Calculated properties

Calculations on PdNi$_2$Si$_2$ [I4/mmm, #139] (at 6 GPa) with SevenNet-l3i5 (machine-learned potential) yield a volume per atom of 13 Å³/atom.
With EAM (force field), we obtain for FePdNi [Amm2, #38] a volume per atom of 13 Å³/atom.